At the RPBE//r²SCAN+rVV10 level, the reaction O(surface) + Cl2(g) → 2 Cl(surface) + 1/2 O2(g) on rearranged bare β-Ga₂O₃(010) after 2-for-1 replacement of oxygen by chlorine (2.9 O replaced per nm²) (in-plane supercell area: 1.37 nm2) (remark: not checked against measurements; a rebuilt layer, which a real surface needn't reach) shows a mean reaction energy (from zero up to this coverage) of -0.96 eV.
According to HSE06 on r²SCAN geometries, an In atom (bonded to 5 O; 2.74 Å from the defect) at an O vacancy holding one H (charge +1; as H on metal; the missing O was bonded to 3 In; nearest metals In at 1.6 Å, In at 2.2 Å, In at 2.4 Å, In at 3.1 Å and In at 3.8 Å) in In₂O₃ in the amorphous state (remark: such values missed their lab check, which had only other elements; a learned potential made the glass; includes a lasting rearrangement of the glass) has a quadrupole coupling C_Q of ¹¹⁵In of -147 MHz.
According to r²SCAN ΔSCF, the O atom (of those within 4 Å) whose 1s level changes most at an O vacancy holding one H (charge +1) in amorphous multicomponent oxide with In, Ga and Zn cations in a mole ratio of 1:3:6 (remark: not checked against measurements; a learned potential made the glass; without the cell's charged background, about 0.2 eV higher per unit of positive charge; some sites include a lasting rearrangement of the glass) has a core-level O 1s binding-energy shift (relative to its element's mean in the defect-free film, mean over 12 sites) of 0.18 eV, a core-level O 1s binding-energy shift (relative to its element's mean in the defect-free film, lowest of 12 sites) of -0.54 eV and a core-level O 1s binding-energy shift (relative to its element's mean in the defect-free film, highest of 12 sites) of 0.89 eV.
According to CCSD(T)//ωB97X-D3(BJ), the gas-phase dissociative electron attachment e⁻ + n-Si4H10 → SiH3SiHSiH2SiH3⁻ + H (parent molecule: tetrasilane) (remark: not checked against measurements) has a thermochemical threshold energy at 0 K of 1.36 eV.
According to harmonic transition-state theory on r²SCAN+rVV10//rev-vdW-DF2, the reaction cyclo[C(CH2CH3)(O)CHCHCHCHCH]* + O* → cyclo[C(CH2CH3)(O)CCHCHCHCH]* + OH* on Mo(321) (remark: the same calculation in rev-vdW-DF2 missed its lab check on barriers) has a log10 of the forward rate constant in s⁻¹ (200 °C, per site at unit coverages) of -3.3, a log10 of the forward rate constant in s⁻¹ (300 °C, per site at unit coverages) of -0.5, a log10 of the forward rate constant in s⁻¹ (400 °C, per site at unit coverages) of 1.5 and a log10 of the backward rate constant in s⁻¹ (300 °C, per site at unit coverages) of 3.6.
According to rev-vdW-DF2, the reaction AlH2Cl* → AlH2* + Cl* on Ru(0001) (remark: this method missed its lab check; the saddle is mainly another motion than the bond's breaking) has an activation barrier from the adsorbed reactant of 0.69 eV and an energy of the transition state relative to the gas-phase reactant of -2.90 eV.
According to r²SCAN+rVV10, the band of the Si-O stretch of OH bonded to Mo and Si (mixed with the motion of the slab's own bonds; one mode per cell) at the reacting site after the step Mo(CO)6 → Mo(CO)5* + CO on α-cristobalite SiO2(101) with 4.9 single silanols per nm² (1.6 nm² cell) (remark: the product may have lower forms) has a mean length of the stretching bonds of 1.651 Å, a Cartesian force constant between the bond's two atoms (along the bond) of 22.3 eV/Å² and a share of the named motion in the band of 71 %.
At the ωB97M-V without VV10//ωB97X-D3(BJ) level, gaseous Os(OH) (name: hydroxoosmium) (remark: not checked against measurements) shows a mean static electronic polarizability of 8.61 Å³.
At the rev-vdW-DF2 level, a 5-layer stack of WS2 in AbA CaC BcB CbC BcB stacking (stacking notation starts at the bottom, capitals mark anions) (remark: not checked against measurements) shows a lattice constant (fixed at the lone layer's) of 3.170 Å, an interlayer binding energy (per interface) of 22.71 meV/Å², an electrostatic potential step (vacuum above minus below) of 122.3 mV and an out-of-plane 2D polarization (positive upward) of 1.083 pC/m.
According to ωB97M-V//ωB97X-D3(BJ), gas-phase negative ion formation via e⁻ + HfCl₃(NiPr₂) → HfCl₂(NiPr₂) + Cl⁻ (remark: not checked against measurements) has a thermochemical threshold energy at 0 K of 1.83 eV.
According to r2SCAN meta-GGA, C incorporated on the N sublattice adjacent to C incorporated on the Si sublattice in beta-silicon nitride (-1 charge state, on the nitrogen site with 3 silicon neighbors between 1.73 and 1.74 Å) has a Bader charge of Si (mean over 3 atoms 3.3 Å from the defect's centre) of 3.08 e, a Bader charge of N (one atom 3.5 Å from the defect's centre) of -2.32 e, a Bader charge of Si (one atom 3.9 Å from the defect's centre) of 3.07 e, a Bader charge of N (one atom 4.1 Å from the defect's centre) of -2.31 e, a Bader charge of N (one atom 5.0 Å from the defect's centre) of -2.32 e and a Bader charge of N (one atom 5.1 Å from the defect's centre) of -2.32 e.
At the RPBE on rescaled r²SCAN geometries level, a freestanding [110]-oriented nanowire, 0.57 nm in diameter, of IrAl in Pm3̄m (wire stoichiometry Al₄Ir₄, 8 atoms in the 1D unit cell) (remark: not checked against measurements) shows an excess energy over the bulk crystal (0 K) of 1.455 eV/atom and an excess energy per nominal surface area (0 K) of 2.41 J/m².
According to r²SCAN ΔSCF on r²SCAN+rVV10 geometries, a surface Ni atom (bonded to 4 Si, and to Cl of the adsorbate; 0.2 Å above the adsorbate-free surface's top heavy atom) beside reacted GaCl3 (split into Cl2Ga (on Ni and Si) and Cl (on Si)) on clean NiSi(010) surface (indexed in Pnma with b as the shortest axis) (coverage = 0.89/nm2) (remark: its lab check passed, but had no case like this; the thin slab distorts; the surface is metastable, as it has a lower form; its calibration, in a metal, may not carry over; other products may be lower) has a core-level Ni 2p3/2 binding energy (from the Fermi level, calibrated to one measured line) of 852.82 eV.
According to r2SCAN meta-GGA, Li2In in Cmcm (r2SCAN structure, axes c < a < b) has a mean Fermi velocity of 9.47 ×10⁵ m/s.
At the PBE0-D3(BJ)//ωB97X-D3(BJ) level, gaseous RuH2Cl⁻ (triplet, anion of: chlorodihydridoruthenium) (remark: the singlet is spin-contaminated, so the true gap is probably about twice this) shows an electronic energy of the singlet relative to the triplet of 0.40 eV.
According to DFT (PBEsol), a substitutional Mo impurity in tantalum in Im3̄m (remark: this method missed its lab check) has an isotropic principal value of the elastic dipole (positive if it expands the crystal) of -3.4 eV.
According to DFT (PBEsol), Ba-substituted perovskite SrTiO₃ (3 Ba on Sr sites per 4 formula units) (lowest arrangement found, (001) film clamped to the lattice of SrVO3, space group P4mm, pseudocubic axes a ≤ b) (remark: not checked against measurements; functionals give different forms of the perovskite cell; for one orientation of the dopants) has a lattice constant a of 3.811 Å, a lattice constant b of 3.811 Å, a lattice constant c of 4.266 Å, a volume per formula unit of 61.94 Å³ and a mean bond angle at the anions that join octahedra of 169.4 degrees.
According to HSE06-D3(BJ)//r²SCAN+rVV10, the reaction NH2* + aniline → NHPh* + NH3 on aminated (001) surface of monoclinic HfO₂ with bridging NH₂ and OH densities of 3.8 and 3.8 nm⁻², respectively (1.06 nm² periodic slab model) (remark: r2SCAN+rVV10 missed its lab check on barriers; the slab has a lower form) has an activation barrier (from the adsorbed state) of 0.92 eV and a transition-state energy (relative to the separated reactants) of -0.17 eV.
According to transition-state theory on optB88-vdW//r²SCAN+rVV10 (no better than guessing on published processes), the initial uptake of (cyclopentadienyl)trimethoxohafnium after the inhibitor aniline (100 Pa; a full layer wherever it stays) on bare W(110) surface relative to amorphous SiO₂ with 4.1 OH nm⁻² (10 Pa precursor partial pressure) (remark: r2SCAN+rVV10 missed its lab check on sticking probabilities; first steps on ideal surfaces, not a film's selectivity; one patch of a glass that a learned potential made; the slab has a lower form; this approach missed its lab check on selectivity; uptake on W(110) is rough) has a log10 of the uptake rate on W(110) over that on SiO2 (150 °C) of -3.9, a log10 of the uptake rate on W(110) over that on SiO2 (250 °C) of -5.3 and a log10 of the uptake rate on W(110) over that on SiO2 (350 °C) of -6.2.
At the r2SCAN meta-GGA level, an O atom (bonded to 3 In and 1 Zn at 2.04 to 2.20 Å) in amorphous multicomponent oxide with In, Ga and Zn cations in a mole ratio of 3:1:1 (non-defective cell, melt-quench realization 1) (remark: such values missed their lab check; a learned potential made the glass) shows a quadrupole coupling C_Q of ¹⁷O of 1.64 MHz and a field-gradient asymmetry η of 0.33.
According to r2SCAN meta-GGA, off-center O on Ti's site in TiSi2 in Cmcm (remark: not checked against measurements) has a formation energy relative to that of O's most stable site (extreme Ti-rich limit, where a native defect costs no energy) of 2.48 eV, a formation energy relative to that of O's most stable site (extreme Si-rich limit, where a native defect costs no energy) of 0.00 eV and a formation energy relative to that of O's most stable site (chemical potentials midway between their two extremes) of 0.66 eV.
According to r2SCAN meta-GGA, an O atom (bonded to 2 In and 1 Ga; 3.05 Å from the defect) at interstitial H (charge -1; as a hydroxyl; nearest metals In at 2.5 Å, In at 2.6 Å, In at 2.6 Å, Ga at 2.9 Å and In at 3.0 Å) in amorphous multicomponent oxide with In, Ga and Zn cations in a mole ratio of 1:2:1 (remark: such values missed their lab check; a learned potential made the glass; it may ionize in a larger cell; metals trap two of the electrons, and in HSE06 such forms are almost never as stable as charge +1; includes a lasting rearrangement of the glass; the sign means little, as η is near 1) has a quadrupole coupling C_Q of ¹⁷O of 3.12 MHz and a field-gradient asymmetry η of 0.97.
At the scalar-relativistic r²SCAN level, an isolated pair of neutral Sc and Mo atoms (lowest electronic state found, spin-unrestricted) shows a net number of unpaired spins (1.2 Å apart) of 1, a net number of unpaired spins (1.3 Å apart) of 1, a net number of unpaired spins (1.4 Å apart) of 1, a net number of unpaired spins (1.5 Å apart) of 1, a net number of unpaired spins (1.6 Å apart) of 1 and a net number of unpaired spins (1.8 Å apart) of 3.
According to ωB97M-V//r²SCAN+rVV10, the reaction Al* + 3 F* + 2 CO(g) → AlF3(CO)2(g) at the added Al atom (originally bonded to 5 F) on α-AlF₃(011̄2) with an added AlF₃ monomer (in-plane supercell area: 1.92 nm2) (remark: not checked against measurements) has an overall reaction energy per atom removed of 2.35 eV.
At the r²SCAN+rVV10 level, one Ga atom on a free-standing pristine HfSe₂ monolayer with the octahedral 1T structure (relaxed adsorption geometry) shows a Bader charge of Ga of 0.64 e and a shortest Ga-Se distance of 2.76 Å.
At the RPBE//rev-vdW-DF2 level, the reaction TiBr2* → TiBr* + Br* on N/Ti-terminated TiN(100) shows an activation barrier from the adsorbed reactant of 1.35 eV.
According to ωB97M-V/SMD//B3LYP-D4, the aqueous cleavage of the Si-N bond of Si(NH2)2F-NHSiH3 (a cluster model of silicon nitride) by water (2 further explicit waters, in pure water, associative path) (remark: this method missed its lab check; ωB97M-V's Si-N barriers are far below those from measured etch rates) has a gas-phase electronic part of the Gibbs energy barrier at 25 °C of -2.9 kJ/mol, a continuum solvation part of the Gibbs energy barrier at 25 °C of 13.2 kJ/mol, a zero-point part of the Gibbs energy barrier at 25 °C of 3.3 kJ/mol, a thermal enthalpy part of the Gibbs energy barrier at 25 °C of -10.2 kJ/mol and an entropic (-TΔS) part of the Gibbs energy barrier at 25 °C of 64.1 kJ/mol.
According to ωB97M-V/C-PCM//B3LYP-D4, the aqueous cleavage of the Si-H bond of Si(NH2)3-H (a cluster model of hydrogen-rich nitride or polysilazane) by OH⁻ (3 further explicit waters, etchant at 1 mol/L, associative path) (remark: this method missed its lab check) has a Gibbs energy of the reactant complex relative to the separated reactants (25 °C) of 36.2 kJ/mol, a Gibbs energy of the first transition state relative to the separated reactants (Si-O forms and H transfer, 25 °C) of 66.2 kJ/mol, a Gibbs energy of the first intermediate relative to the separated reactants (adduct, 25 °C) of 26.7 kJ/mol, a Gibbs energy of the second transition state relative to the separated reactants (Si-H breaks, 25 °C) of 58.2 kJ/mol, a Gibbs energy of the second intermediate relative to the separated reactants (with the bond broken and a new group on the center, 25 °C) of 20.8 kJ/mol and a Gibbs energy of the third transition state relative to the separated reactants (H transfer, 25 °C) of 21.5 kJ/mol.
At the harmonic transition-state theory on r²SCAN+rVV10//rev-vdW-DF2 level, the decomposition of surface-bound CH₃N(CH₂)CHC(CH₂)O to surface-bound CH₂N(CH₂)CHC(CH₂)O and hydrogen adatom on Cu(111) (remark: the same calculation in rev-vdW-DF2 missed its lab check on barriers) shows a log10 of the forward rate constant in s⁻¹ (200 °C) of 3.5, a log10 of the forward rate constant in s⁻¹ (300 °C) of 5.1, a log10 of the forward rate constant in s⁻¹ (400 °C) of 6.2 and a log10 of the backward rate constant in s⁻¹ (300 °C, per site at unit coverages) of 8.3.
According to RPBE//rev-vdW-DF2, CH₃CCHCCH on (010)-oriented ScSi with a mixed Sc/Si terminating layer (crystal axes chosen so that c < a < b) (remark: the same calculation in rev-vdW-DF2 missed its lab check) has a formation energy (against CH4(g) and H2(g)) of 6.76 eV.
At the r²SCAN+rVV10 level, an isolated slab of 6 cation layers cleaved from bulk rutile TiO₂ (P42/mnm) along the (101) plane (2×1 cell, with 1 × (O replaced by 2 F) on each face per 50 Å² cell) (remark: not checked against measurements) shows an effective coordination number in cation layer 1 (counted from the surface, mean of both faces) of 4.5, an effective coordination number in cation layer 2 (counted from the surface, mean of both faces) of 5.7 and an effective coordination number in cation layer 3 (counted from the surface, mean of both faces) of 5.9.
According to r²SCAN+rVV10, an isolated slab with 6 metal-atom layers built from bulk ferroelectric Pca21 Hf₀.₅Zr₀.₅O₂ in the (100) orientation (polar c axis, alternating Hf and Zr planes, under -1.5% biaxial strain, clean surfaces) (remark: this method missed its lab check) has a change from the bulk in the spacing between cation layers 1 and 2 (counted from the polarization's positive face) of 1.3 %, a change from the bulk in the spacing between cation layers 2 and 3 (counted from the polarization's positive face) of 0.8 %, a change from the bulk in the spacing between cation layers 3 and 4 (counted from the polarization's positive face) of 0.5 %, a change from the bulk in the spacing between cation layers 4 and 5 (counted from the polarization's positive face) of 0.8 % and a change from the bulk in the spacing between cation layers 5 and 6 (counted from the polarization's positive face) of 1.7 %.